Computed values

formula & system & method & remark & separation between the zinc atom and each of its 2 nearest nitrogen atoms [Å] & stretching force constant between zinc and each of its 2 nearest nitrogen atoms [eV/Å²] & interatomic distance r(Zn–N) to the 3rd through 4th closest N atoms [Å] & Zn–N stretching force constant for the 3rd to 4th nearest N atoms [eV/Å²] & shortest Zn–B interatomic distance [Å] & radial force constant of the shortest Zn–B pair [eV/Å²] \\
\hline
zinc-blende BN & Zn$_{\mathrm{i}}$ defect, defect charge of +2 & DFT (PBEsol) & from a small supercell, whose images affect the defect strongly & 1.74 & 27.2 & 1.91 & 10.9 & 2.00 & 10.1 \\